Calculated properties

a regular O atom near the interface of amorphous Al2O3 on amorphous InGaZn4O7 (1.9 Å into the amorphous Al2O3 from interface 1, total charge +1, reaction: O-H → H on another O, sought towards the channel's middle) was studied in HISS + transition-state theory with a kT/h prefactor (remark: one path at one site in one model; the products have a lower arrangement; not checked against measurements), where its base-10 logarithm of the reverse rate constant (s⁻¹) including zero-point energy at 125 °C equals 4.6 and its base-10 logarithm of the reverse rate constant (s⁻¹) including zero-point energy at 400 °C equals 8.3.
A Cl atom (in ClMoO2; bonded to Mo) of the adsorbed product of the step S-H* + MoO2Cl2 → S-MoO2Cl* + HCl on zinc-blende ZnS(110), with one H2S for each top Zn, a third of them split into SH and H (surface concentration Γ = 0.82 nm⁻²) was studied in r²SCAN ΔSCF on r²SCAN+rVV10 geometries (remark: its lab check passed, but had no case like this; the surface is metastable, as it has a lower form; the product may have lower forms), where its Cl 2p3/2 XPS peak position on a binding-energy scale zeroed at the adsorbate-free surface's vacuum level and calibrated with one measured line equals 204.17 eV.
The O knock-on in cubic magnesium oxide (Fm-3m, cubic) (one simulation of a primary knock-on atom with 6 bonds to magnesium, 0 K cell of 184 atoms, launched with 106 eV roughly 3° off [100] and 3° from head-on toward a bonded neighbor, launch line passing 0.1 Å from the magnesium atom 2.1 Å ahead) was studied in r²SCAN molecular dynamics, where its displacement of the primary knock-on atom from its lattice site at 312.77 fs equals 0.27 Å.
Within r²SCAN, Nb on Al's site in α-Al2O3 (R-3c) (charge +2, atom: Al with 6 O at 1.81 to 2.06 Å, 2.8 Å from the defect) is found to have a ground-state Bader charge of Al of 2.51 e and a Δq_Bader(Al) relative to the pristine bulk of 0.00 e.
Within RPBE ΔSCF on r²SCAN+rVV10 geometries, a Br atom (bonded to Hf) of intact adsorbed HfBr4 on Mo(110), with half a layer of O in threefold hollows (2×1) (coverage 0.89 per nm²) (remark: its lab check passed, but had no case like this; partly dissociated, with a bond stretched by over 18%) is found to have a Br 3d5/2 binding energy (referenced to the Fermi level, calibrated to one measured line) of 69.09 eV.
Within r²SCAN, an O atom (bonded to 1 In and 2 Ga; 3.46 Å from the defect) at an O vacancy holding one H (charge +1; as H on metal; the missing O was bonded to 2 Ga and 1 Zn; nearest metals Ga at 1.9 Å, Zn at 2.4 Å, Ga at 2.9 Å, Ga at 3.0 Å and In at 3.5 Å) in amorphous InGaZnO4 (remark: not checked against measurements; a learned potential made the glass; without the cell's charged background, about 0.2 eV higher per unit of positive charge; with the core hole its sign may differ) is found to have an initial-state chemical shift of the O 1s binding energy from its mean in the defect-free film of -0.24 eV and an initial-state oxygen 1s core-electron binding energy minus that of the same atom without the defect of -0.04 eV.
a Ti adatom on Al(111) was studied in GGA-PBEsol (remark: the same calculation in r2SCAN+rVV10 missed its lab check on barriers), where its Ed (hopping, easiest direction) equals 0.140 eV.
An O atom (bonded to 1 In and 3 Zn; 3.47 Å from the defect) at an O vacancy (charge 0; the missing O was bonded to 1 In and 3 Zn; nearest metals Zn at 1.7 Å, In at 1.9 Å, Zn at 2.1 Å, Zn at 2.4 Å and Zn at 3.2 Å) in In-Zn-O in the amorphous phase (In:Zn at. ratio 1:3) was studied in LAK on r²SCAN geometries (remark: such values missed their lab check; a learned potential made the glass; it may ionize in a larger cell), where its ¹⁷O C_Q equals -2.48 MHz.
Within r²SCAN+rVV10, Zn-Si co-doped wurtzite AlN with 8.33% Zn and 8.33% Si on the cation sites ((0001) film, εxx = εyy = -1%, single SQS cell (Al40Zn4Si4N48), lowest unconstrained switching pathway found, 48 f.u. switched) (remark: not checked against measurements) is found to have a switching barrier Eb of 94.2 meV per formula unit.
Si segregant at the N-terminated Ir(111)/TiN(111) coincidence interface (interfacial solute density of one atom per 1.02 nm², 16:13 surface cells in coincidence at 13.9°, TiN side strained by 0.8% and 0.8%) was studied in r²SCAN (remark: not checked against measurements; an idealized interface, with no sites tried inside the TiN), where its impurity segregation energy from substitutional solution in bulk iridium, energetically most favourable site (negative if bound) equals -1.42 eV.
Within GGA-PBEsol, Zn-Ta co-doped wurtzite GaN with 33.3% Zn and 16.7% Ta on the cation sites (zero pressure, one Ga24Zn16Ta8N48 SQS) (remark: not checked against measurements) is found to have an open-circuit longitudinal sound velocity along the c axis of 6.03 km s⁻¹.
The etch step COF2(g) → COF (on 1 O and 1 Zr) + F (on 1 Zr) (COF2 breaking its C-F bond) on clean m-ZrO2 (-111) surface (1.33 nm² supercell) was studied in r²SCAN+rVV10 (remark: not checked against measurements; no saddle was found; the barrier from the intact adsorbed state is unknown), where its kinetic barrier from the starting point of the reaction pathway equals 0.00 eV.
The reaction Si3H8(g) → SiH(SiH3)2* + H* (dissociative adsorption) at the two atoms of one dimer (bare Ge and bare Ge) on otherwise H-passivated Si(001)-2×1 surface (surface cell area 2.36 nm²) was studied in transition-state theory on r²SCAN+rVV10 (remark: this method missed its lab check on barriers), where its log10 of the gas-surface reaction rate in s⁻¹ per free site at a reactant gas pressure of 1 Torr and 400 °C equals 1.0, its log10 of the gas-surface reaction rate in s⁻¹ per free site at a reactant gas pressure of 1 Torr and 600 °C equals 1.0, its log10 of the gas-surface reaction rate in s⁻¹ per free site at a reactant gas pressure of 1 Torr and 800 °C equals 1.0, its log10 of the gas-surface reaction rate in s⁻¹ per free site at a reactant gas pressure of 1 Torr and 1000 °C equals 1.1, its log10 of the rate coefficient in s⁻¹ for crossing the barrier out of the adsorbed state at 400 °C equals 9.0 and its log10 of the rate coefficient in s⁻¹ for crossing the barrier out of the adsorbed state at 600 °C equals 9.7.
The C_O defect in monoclinic hafnia (P2_1/c, monoclinic) (charge -1, spin 1/2, on the O site with 4 Hf at a mean 2.20 Å, about C1 symmetry, nucleus: Hf with 6 O at 2.04 to 2.27 Å and 1 C at 2.27 Å, 2.27 Å from the atom with the most spin) was studied in r²SCAN on HSE06 geometries (remark: this charge is never the stable one; the isotropic part lacks core polarization), where its Hf-177 isotropic HFCC equals 130 MHz and its b(¹⁷⁷Hf) in A∥ = a + 2b equals 17.5 MHz.
Within HSE06 on r²SCAN geometries, an O atom (neighbours Zn at 1.93 Å (which has 4 O), Zn at 1.96 Å (4 O), In at 2.05 Å (4 O); 3.01 Å from the defect) with the most spin in its sphere at an O vacancy (charge +1; the missing O was bonded to 1 In and 2 Zn; nearest metals Zn at 1.9 Å, Zn at 1.9 Å, In at 2.1 Å, Zn at 3.3 Å and Zn at 3.4 Å) in In-Zn-O in the amorphous phase (In:Zn at. ratio 1:2) (remark: not checked against measurements; a learned potential made the glass; this form is never the stable one in HSE06) is found to have a contact hyperfine parameter for O-17 of -55.3 MHz, a ¹⁷O hyperfine coupling Axx (smallest-magnitude principal value) of -40.3 MHz, a ¹⁷O hyperfine principal value (intermediate in magnitude) of -40.8 MHz and a largest-magnitude principal component of the oxygen-17 hyperfine interaction of -84.8 MHz.
The etch step (*N)2SiF2 + NH3(g) → (*N)SiF2(NH2) + *NH (NH3 breaking the Si-N back bond; once the site has reacted with 1 HF; the site also has a dative bond to *NH2) on NH2/NH-terminated β-Si3N4(0001) (6.0 and 6.0 nm⁻², respectively) (surface unit cell of 1.50 nm²) was studied in ωB97M-V//r²SCAN+rVV10 (remark: not checked against measurements), where its adsorption energy before reaction (negative if bound) equals -0.42 eV.
cubic germanium (Fd-3m, cubic) (shear plane (110), shear direction [1-10], remaining stresses zero) was studied in HSE06 on r²SCAN geometries (remark: on a coarse k-mesh that may miss the band edges), where its band-gap energy at the highest point of the r2SCAN stress–strain curve equals 0.00 eV.
the H3O⁺-assisted cleavage of the Si–N bond of Si(NH2)3-N(SiH3)2 (a Si3N4 model cluster) by HF in water (with 3 extra water molecules treated explicitly, 1 mol L⁻¹ preassembled etchant, via an associative pathway) was studied in LC-ωPBE-D3(BJ)/SMD//B3LYP-D4 (remark: this method missed its lab check), where its Gibbs free energy of the fourth intermediate (adduct) relative to the separated reactants at 25 °C equals -161.9 kJ/mol, its free energy ΔG of the fifth activated complex (2 hydrogen transfers) relative to the separate reactants at 25 °C equals -87.0 kJ/mol, its Gibbs energy change from the separated reactants to the fifth intermediate (adduct) at 25 °C equals -100.5 kJ/mol, its ΔG(isolated reactants → TS6) at 25 °C with the Si-N bond breaking in TS6 equals -85.9 kJ/mol and its free energy of the product complex with respect to the isolated reactants at 25 °C equals -188.5 kJ/mol.
The reaction phenol → OPh* + H* (by O-H scission, opening one of the surface's Si-O bonds) on methylated amorphous SiO2 with 2.8 × 10¹⁴ Si-CH3/cm² and 1.4 × 10¹⁴ OH/cm² (SiOCH model) (1.45 nm² surface unit cell) was studied in ωB97M-V//r²SCAN+rVV10 (remark: r2SCAN+rVV10 missed its lab check on barriers; one patch of a glass that a learned potential made; the slab may have a lower form), where its energy barrier with respect to the adsorbed state equals 1.24 eV and its ΔE‡ relative to the separated reactants equals 0.35 eV.
Within r²SCAN+rVV10 with PBEsol's Born charges and ε∞, the 8-formula-unit anatase TiO2 supercell with 1 Sn substituted for Ti ((001)-oriented film under 0% biaxial strain, space group P-42m, axes of the ideal anatase cell with a ≤ b, single domain, 0 K, constant strain) (remark: this method missed its lab check) is found to have an orientationally averaged static dielectric constant of 44.7, a through-thickness static relative permittivity of 23.8, a static κ along the a axis of 55.1, a static dielectric constant along b of 55.1 and a static permittivity εc of 23.8.
Within rev-vdW-DF2, *SiHI → *SiH + *I on t-MoSi2(112) (tetragonal phase, Si-terminated) (remark: the surface itself rearranges) is found to have a Si–I distance in the transition state, breaking bond of 2.96 Å, an absolute value of the transition-state imaginary frequency, frozen slab of 92 cm^-1, a Bader charge on the adsorbate in the transition state (net) of -0.22 e and a zero-point energy correction to the forward activation energy of -0.03 eV.
Within RPBE on rescaled r²SCAN geometries, a freestanding 1.9 nm thick membrane with (100) surface orientation, made of cubic ruthenium monosilicide (Pm-3m, cubic) (13 atomic planes, top and bottom surfaces terminated by silicon) (remark: this method missed its lab check on elements' work functions) is found to have a Φ of 5.27 eV.
Within harmonic transition-state theory on RPBE//rev-vdW-DF2, the elementary step AlCl3I* → AlCl2I* + Cl* at the Al/Sc-terminated (111) surface of Al3Sc is found to have a base-10 logarithm of the forward reaction rate constant in s⁻¹ at 200 °C of 8.8, a base-10 logarithm of the forward reaction rate constant in s⁻¹ at 300 °C of 9.5, a base-10 logarithm of the forward reaction rate constant in s⁻¹ at 400 °C of 9.9 and a common logarithm of the rate constant of the back reaction in s⁻¹ per site, at 300 °C and unit coverages of 4.0.
An O atom (bonded to 1 In, 1 Ga and 1 Zn; 3.56 Å from the defect) at interstitial H (charge +1; as a hydroxyl; nearest metals Zn at 2.5 Å, Zn at 2.5 Å, In at 2.7 Å, Ga at 2.9 Å and Zn at 3.0 Å) in amorphous phase of In-Ga-Zn-O with 1:3:6 cation stoichiometry was studied in r²SCAN (remark: such values missed their lab check; a learned potential made the glass; the structure isn't a minimum in HSE06), where its ¹⁷O C_Q equals 5.56 MHz and its electric field gradient asymmetry parameter equals 0.67.
orthorhombic LaZn2 (Imma, orthorhombic) (r2SCAN cell and atomic positions, with b > c > a) was studied in HSE06, where its ballistic-limit conductance per cross-sectional area, current crossing the (001) plane equals 0.463 ×10¹⁵ S/m², its ballistic-limit conductance per cross-sectional area, current crossing the (100) plane equals 0.492 ×10¹⁵ S/m², its ballistic-limit conductance per cross-sectional area, current crossing the (010) plane equals 0.526 ×10¹⁵ S/m², its ballistic-limit conductance per cross-sectional area, current crossing the (110) plane equals 0.534 ×10¹⁵ S/m², its ballistic-limit conductance per cross-sectional area, current crossing the (101) plane equals 0.488 ×10¹⁵ S/m² and its ballistic-limit conductance per cross-sectional area, current crossing the (011) plane equals 0.509 ×10¹⁵ S/m².
the TiSi(210) slab with one Al atom substituted at the Ti site 3.1 Å below its Si/Ti-terminated surface (axes b < c < a) was studied in rev-vdW-DF2 (remark: this method missed its lab check on pure metals), where its formation energy of substitutional Al on the Ti site (referenced to the elemental solids) equals 2.48 eV and its energy change on moving the impurity to this site from an equivalent site 5.1 Å below the surface equals -0.22 eV.
Within GGA-PBEsol, Co on Ag(111) in pseudomorphic registry (remark: the same calculation in r2SCAN+rVV10 missed its lab check on wetting) is found to have an energy per atom to add ML 1, referenced to strain-free bulk metal (negative if wetting) of 1.58 eV, a formation energy per atom of monolayer 2 relative to the unstrained bulk metal of 0.12 eV, a formation energy per atom of monolayer 3 relative to the unstrained bulk metal of 0.51 eV, a Δγ for the first monolayer, bulk-metal reference of 3.55 J/m^2, a binding energy per atom of the first monolayer relative to free atoms (positive = bound) of 4.24 eV and an energy per atom to bury the first monolayer beneath the top substrate layer of -0.45 eV.
gaseous MoCl4(OMe)⁺ (cation of: tetrachloro(methoxo)molybdenum) was studied in ωB97M-V//ωB97X-D3(BJ), where its spin multiplicity of the lowest electronic state equals 1.
Within r²SCAN, a Zn atom (bonded to 4 O; 2.55 Å from the defect) at interstitial H (charge -1; as a hydroxyl; nearest metals Ga at 2.4 Å, Zn at 2.5 Å, In at 3.1 Å, Ga at 3.4 Å and Zn at 3.7 Å) in amorphous phase of In-Ga-Zn-O with 1:3:2 cation stoichiometry (remark: such values missed their lab check; a learned potential made the glass; it may ionize in a larger cell; metals trap two of the electrons, and in HSE06 such forms are almost never as stable as charge +1) is found to have a ⁶⁷Zn NMR quadrupolar coupling parameter C_Q of 16.6 MHz and an electric field gradient asymmetry parameter of 0.43.
Within r²SCAN+rVV10, TiO2 (anatase, 24 f.u.) with 2 of the Ti sites occupied by Al and 1 of the O sites vacant (most stable of the configurations tested, unstressed P2/m structure, axes as in ideal anatase with a ≤ b) (remark: this method missed its lab check) is found to have an a-axis soft-mode frequency of 209 cm^-1, a polar soft-mode frequency ωSM along b of 251 cm^-1, a soft-mode frequency ωs in the c direction of 315 cm^-1, a relative weight of the soft mode in the phonon part of the permittivity (E ∥ a) of 0.10, a fractional soft-mode contribution to ε_ion along b of 0.37 and a soft-mode dielectric strength normalised to the sum over all polar phonons (E ∥ c) of 0.14.
Within scalar-relativistic LDA, a neutral Cu atom interacting with a neutral Ta atom in vacuum (pair energy minus the sum of the isolated-atom energies, lowest state found) (remark: not checked against measurements; lacks spin-orbit coupling, which matters here) is found to have an interaction energy ΔE_int at 1.6 Å of 5.358 eV, an interaction energy ΔE_int at 1.8 Å of 0.142 eV, an interaction energy ΔE_int at 2 Å of -1.947 eV and an interaction energy ΔE_int at 2.2 Å of -2.643 eV.
orthorhombic Al2Ti (Cmmm, orthorhombic) (Al content 0.2 at.% above stoichiometry, b axis longer than a) was studied in r²SCAN + dilute-defect thermodynamics (remark: this method missed its lab check on diffusion in compounds; a lower path may exist; uses lower magnetic states in which it wasn't relaxed), where its effective Ea of diffusion by the divacancy mechanism at 300 °C, b direction, sum of formation and migration energies equals 4.25 eV and its Ea^eff (Ti_i, b axis, 300 °C), formation + migration equals 7.36 eV.